Compound & Symmetry & System & Theory & Mean nearest-neighbour (NN) spacing [Å] & Vertical distance between the film's topmost and bottommost nuclei [Å] & Shortest interatomic distance [Å] \\
\hline
(10-11)-oriented AlB2-type magnesium diboride surface & P6/mmm, #191 & 6.3 Å film & r2SCAN & 1.909 & 4.632 & 1.641 \\